{"formula": "baddeleyite-type HfO2", "case": "copper in an interstitial position, charge 0, spin 1/2, about C1 symmetry, nucleus: O with 4 Hf at 2.09 to 2.30 Å and 1 Cu at 2.20 Å, 2.2 Å from the atom with the most spin", "xc": "PBEsol on HSE06 geometries", "remark": "this charge is never the stable one", "isotropic ¹⁷O hyperfine coupling a [MHz]": -48.3, "axial ¹⁷O hyperfine coupling b (A∥ = a + 2b) [MHz]": -10.7, "quadrupole coupling eQVzz/h of ¹⁷O [MHz]": 1.34, "net spin on the atom (in its Voronoi cell) [electrons]": 0.078}
{"formula": "alpha-quartz SiO2", "sg": "P3221", "case": "vanadium-on-silicon substitution, charge 0, spin 1/2, about C2 symmetry, nucleus: O with 1 Si at 1.61 Å and 1 V at 1.77 Å, 1.77 Å from the atom with the most spin, mean of 2 alike", "xc": "DD-PBE0 on HSE06 geometries", "isotropic ¹⁷O hyperfine coupling a [MHz]": 4.62, "axial ¹⁷O hyperfine coupling b (A∥ = a + 2b) [MHz]": -6.18, "quadrupole coupling eQVzz/h of ¹⁷O [MHz]": -3.75, "net spin on the atom (in its Voronoi cell) [electrons]": 0.018}